compound; space group; theory; result
TlAgO2; R-3m; RPA on RPBE's orbitals, for r2SCAN+rVV10's lowest face; surface formation energy calculated within the random-phase approximation (RPA) 0.61 J/m²
Ta2BeB; P2_1/m; r²SCAN; formation energy -0.64 eV/atom